Calculated properties

With rMS-RPBEl, we obtain for C₂Cr₃N₅Ti₄ in R3m a magnetic moment of 0.51 μB/atom. Calculations on Pd₆ScTi in P4/mmm (+1% (001) biaxial strain) with r2SCAN meta-GGA yield a volume of 15.4 Å³/atom.